crystal & space group & method & remark & magnetization M [μB/atom] \\
\hline
LiNiF$_4$ & C2/m & r²SCAN+U & - & 0.0 \\
LaNi2As2 & P4/nmm & GGA-PBE & - & 0.0 \\
Li$_2$PbSn & Fm$\bar{3}$m & GGA-PBE & - & 0.0 \\
K$_2$La$_2$Ti$_3$O$_{10}$ & I4/mmm & r²SCAN & - & 0.0 \\
6R-PbI$_2$ & R$\bar{3}$m & rev-vdW-DF2 & - & 0.0 \\
ThOs$_2$ & Fd$\bar{3}$m & GGA-PBE & - & 0.0 \\
Lu$_2$ScO$_3$Cl$_3$ & C2/m & BEEF-vdW & - & 0.0 \\
Rh$_4$Ir$_2$P & P4/mmm & r²SCAN & the magnetic order is undecided & 0.1 \\
Ca$_2$TeI$_2$ & R$\bar{3}$m & r²SCAN+rVV10 & - & 0.0 \\
K3BiSe3 & P213 & r²SCAN+rVV10 & - & 0.0 \\
KVTeO$_5$ & P$\bar{1}$ & r²SCAN & - & 0.0 \\
Zn2P2Se6 & R-3 & HSE06+D3 & - & 0.0 \\
NiAsP & Pmn2$_1$ & r²SCAN & - & 0.0 \\
Ba$_2$Ru$_2$HgAs$_2$ & P4/mmm & r²SCAN+rVV10 & - & 0.0 \\
NiBe4Al & R3m & r²SCAN & - & 0.0 \\
YNi$_4$In & F$\bar{4}$3m & r²SCAN & - & 0.0 \\